We ran HSE06 on CrRuBr6 (C2/m) and found that its magnetization M is 0.62 μB/atom.